[PBEsol+DMFT at 600 K with a fixed double counting, paramagnetic] Co₃Sn₇ [Im3̄m]: paramagnet's gap by DMFT = 0.0 eV, mass enhancement by DMFT = 1.21, electronic heat capacity coefficient γ by DMFT, per formula unit = 13.8 mJ/(mol K²), instantaneous local moment by DMFT = 1.378 μB, lasting local moment by DMFT = 0.10 μB
[r2SCAN] Ti3TlC [Pm-3m], (111) surface: work function = 4.49 eV